Calculated properties

DFT (PBEsol) gives the (001) surface of Fe2CoO3 (I4/mmm) (19.0 Å film) a work function Φ of 4.0 eV.
PW91 gives the (11-20) surface of rhombohedral Sb (R-3m) (19.5 Å film) a work function Φ of 4.4 eV. In experiments on Sb (rhombohedral, R-3m), the work function is 4.6 eV.